Simulation summary

[r2SCAN meta-GGA] α-cristobalite beryllium fluoride [P4₁2₁2]: average net Bader charge per Be atom = 1.79 e, average net Bader charge per F atom = -0.90 e
[r²SCAN+U] F11 Li3 Ni5 O1 [P1]: average net Bader charge per Li atom = 0.92 e, average net Bader charge per Ni atom = 1.45 e, average net Bader charge per O atom = -1.26 e, average net Bader charge per F atom = -0.79 e
[r2SCAN meta-GGA] Ag1 Al3 La1 [I4̄m2]: average net Bader charge per La atom = 1.40 e, average net Bader charge per Ag atom = -1.38 e, average net Bader charge per Al atom = 0.00 e
[r2SCAN meta-GGA] Co1 Fe1 Ni1 Ti1 [Pmmm]: average net Bader charge per Ti atom = 1.37 e, average net Bader charge per Fe atom = -0.10 e, average net Bader charge per Co atom = -0.53 e, average net Bader charge per Ni atom = -0.74 e
[r2SCAN meta-GGA] Ti6MnTe2 [P-62m]: average net Bader charge per Ti atom = 0.94 e, average net Bader charge per Mn atom = -2.13 e, average net Bader charge per Te atom = -1.74 e
[r2SCAN meta-GGA] As1 P1 Rh1 [P2₁]: average net Bader charge per Rh atom = -0.06 e, average net Bader charge per As atom = 0.11 e, average net Bader charge per P atom = -0.05 e
[r2SCAN meta-GGA] CaLa2PdPt2Sn3 [Amm2]: average net Bader charge per Ca atom = 1.39 e, average net Bader charge per La atom = 1.51 e, average net Bader charge per Pd atom = -0.98 e, average net Bader charge per Pt atom = -1.55 e, average net Bader charge per Sn atom = -0.11 e
[r2SCAN meta-GGA] Nb2Co7 [Fmmm]: average net Bader charge per Nb atom = 1.20 e, average net Bader charge per Co atom = -0.34 e
[r2SCAN meta-GGA] F5 La3 O2 [Pnma]: average net Bader charge per La atom = 2.27 e, average net Bader charge per O atom = -1.35 e, average net Bader charge per F atom = -0.82 e
[r2SCAN meta-GGA] TmBe13 [Fm-3c]: average net Bader charge per Tm atom = 1.55 e, average net Bader charge per Be atom = -0.12 e
[r2SCAN meta-GGA] fluorite-type platinum dialuminide: average net Bader charge per Pt atom = -3.94 e, average net Bader charge per Al atom = 1.97 e
[r²SCAN+rVV10] Pu1 Sb2 Se6 Tl3 [C2/m]: average net Bader charge per Tl atom = 0.54 e, average net Bader charge per Pu atom = 1.71 e, average net Bader charge per Sb atom = 1.04 e, average net Bader charge per Se atom = -0.90 e
[r2SCAN meta-GGA] Ba1 O7 Te3 [P2₁/c]: average net Bader charge per Ba atom = 1.71 e, average net Bader charge per Te atom = 2.34 e, average net Bader charge per O atom = -1.25 e
[r2SCAN meta-GGA] C1 Ga1 Mo1 Ta1 [P3̄m1]: average net Bader charge per Ta atom = 1.34 e, average net Bader charge per Mo atom = 0.86 e, average net Bader charge per Ga atom = -0.46 e, average net Bader charge per C atom = -1.74 e
[r2SCAN meta-GGA] Al5 Ir4 Ta1 [P4/mmm]: average net Bader charge per Ta atom = -0.25 e, average net Bader charge per Ir atom = -2.41 e, average net Bader charge per Al atom = 1.98 e
[r2SCAN meta-GGA] Ac1 O9 P3 [C222₁]: average net Bader charge per Ac atom = 2.49 e, average net Bader charge per P atom = 3.89 e, average net Bader charge per O atom = -1.57 e
[r2SCAN meta-GGA] B2 Ca2 Pd1 Pt6 Sr1 [R3̄m]: average net Bader charge per Sr atom = 1.40 e, average net Bader charge per Ca atom = 1.41 e, average net Bader charge per Pd atom = -0.50 e, average net Bader charge per Pt atom = -0.73 e, average net Bader charge per B atom = 0.32 e
[r2SCAN meta-GGA] Cu13Al3 [Amm2]: average net Bader charge per Cu atom = -0.36 e, average net Bader charge per Al atom = 1.55 e
[r²SCAN+U] ordered Sr₁.₅Ca₀.₅MnTiO₆ [Cmm2]: average net Bader charge per Sr atom = 1.62 e, average net Bader charge per Ca atom = 1.64 e, average net Bader charge per Mn atom = 2.03 e, average net Bader charge per Ti atom = 2.37 e, average net Bader charge per O atom = -1.28 e
[r²SCAN+rVV10] Cl6 Fr2 Li1 Sb1 [Fm3̄m]: average net Bader charge per Fr atom = 0.88 e, average net Bader charge per Li atom = 0.92 e, average net Bader charge per Sb atom = 1.71 e, average net Bader charge per Cl atom = -0.73 e
[r2SCAN meta-GGA] SrSO₄ (strontium sulfate) [Cmcm]: average net Bader charge per Sr atom = 1.72 e, average net Bader charge per S atom = 4.09 e, average net Bader charge per O atom = -1.45 e
[r2SCAN meta-GGA] Gd1 Lu1 O3 [Pnma]: average net Bader charge per Gd atom = 2.12 e, average net Bader charge per Lu atom = 2.16 e, average net Bader charge per O atom = -1.43 e
[r2SCAN meta-GGA] As4 Au1 Pd3 Sr2 [P4̄m2]: average net Bader charge per Sr atom = 1.44 e, average net Bader charge per Pd atom = -0.38 e, average net Bader charge per Au atom = -0.45 e, average net Bader charge per As atom = -0.32 e
[r²SCAN+U] Cr1 Ga1 Na2 O4 [P2/m]: average net Bader charge per Na atom = 0.86 e, average net Bader charge per Ga atom = 1.94 e, average net Bader charge per Cr atom = 1.83 e, average net Bader charge per O atom = -1.37 e